| Compound | Space group | Case | Functional | Result |
|---|---|---|---|---|
| CdZnO2 | Pmc21 | - | HSE06 | computed smallest valence-to-conduction band separation at the same k-point 1.60 eV |
| GaAl2Si2As3 | #160 | - | r2SCAN+rVV10 | bulk modulus B_0 81 GPa |
| Ra3PbO | #194 | temperature: 300, bands: hse06 | Boltzmann transport with scattering in proportion to the density of states (r2SCAN's bands fitted to HSE06's, with spin-orbit coupling) | undoped Seebeck coefficient at room temperature (scattering rate proportional to the DOS) -162 μV K⁻¹ |
| CaTiVCo2Sb3 | #156 | - | r²SCAN | calculated density 6.50 g/cm^3; energy relative to the most stable decomposition products 41 meV atom⁻¹; cohesive energy 4.14 eV per atom |
| Ca2YTe3 | #129 | - | r2SCAN+rVV10 | G 29 GPa; E-modulus 74 GPa |
| Sn2SbTe | P4/mmm | - | rev-vdW-DF2 | average volume per atom 31 A^3/atom |
| Ag5InSn | #15 | - | r²SCAN | computed band-gap energy 0.0 eV |
| VW2Se2S2 | #2 | - | r2SCAN+rVV10, with HSE06's ε∞ | highest phonon frequency at Γ with the non-analytical term correction 347 cm-1; largest principal refractive index 4.17 |
| CaPdO3 | Cmcm | (011) surface | r2SCAN+rVV10 | surface energy per unit area 1.7 J/m² |
| CoNiSi4 | #166 | spin-orbit: if heavy | r²SCAN | r2SCAN logarithmically averaged phonon energy ħω_log, with the spin-orbit coupling correction if any 29.3 meV; product λ⟨ω²⟩ of EPC constant and mean square phonon frequency in r2SCAN, with any SOC correction 292 meV² |
| Rb2Ba6Pd | #164 | - | optB86b-vdW | total magnetic moment per atom 0.0 μ_B/atom |
| ordered Mg2.5Zn0.5Ga | #140 | - | r2SCAN, for the best-conducting or the mean polarisation | lowest plasmon energy for the most conductive or the average polarisation 12.42 eV |